Compound  Symmetry  Theory  Result
Ir2Ru  Immm  DFT (LDA)  density of states within about 0.2 eV of the Fermi level 0.827 states/eV per atom; mean Fermi velocity 6.182 10⁵ m/s
tetragonal W₂C  I4/mcm, #140  DFT-HSE06  density of states within about 0.2 eV of the Fermi level 0.357 states/eV per atom